Calculated properties

formula, symmetry, system, method, VBM depth below vacuum [eV]
In3 S6 Sb1(10-1), P2_1/m, -, r2SCAN+rVV10, 4.91
TiV2O4, Fd-3m, (310) surface, r2SCAN+rVV10, 3.57
In2 O5 Zn2(11-20), R3m, -, r2SCAN, 5.86
Cd4 Mn1 Te5(210), I-4, -, r2SCAN, 5.55